First-principles data

formula, symmetry, system, theory, C-site substitutional solution enthalpy of Si [eV], C-site substitutional solution enthalpy of Si at solute saturation [eV], misfit volume of substitutional silicon on the carbon sublattice [Å^3]
Ta2V3C4, C2/m, dilute solid solution of silicon, DFT-LDA, 1.95, 3.23, 9.4
V12Al3C8, P63/mcm, dilute solid solution of silicon, r2SCAN meta-GGA, 2.78, 3.96, 10.2
TiNb3C4, Cmmm, dilute Si solute, r2SCAN meta-GGA, 3.18, 3.78, 10.6
Ti3NbC2, R-3m, dilute solid solution of silicon, r2SCAN meta-GGA, 0.55, 2.71, 8.5
ZrTa3C4, I4/mmm, dilute Si solute, r2SCAN meta-GGA, 3.22, 3.48, 11.3
α-Nb2C, Pnma, dilute solid solution of silicon, r2SCAN meta-GGA, 1.23, 3.20, 11.4
Y4C5, Pbam, dilute solid solution of silicon, r2SCAN meta-GGA, 0.07, 1.65, 11.9
rock-salt TaC, Fm-3m, dilute Si solute, DFT (PBEsol), 3.52, 3.85, 10.8
ordered Hf0.5Zr1.5C, P-3m1, dilute solid solution of silicon, r2SCAN meta-GGA, -0.05, 2.41, 10.2
TiV2C2, Immm, dilute solid solution of silicon, r2SCAN meta-GGA, 2.95, 4.25, 11.3
Hf2TiC3, P-3m1, dilute solid solution of silicon, r2SCAN meta-GGA, 1.84, 2.46, 11.2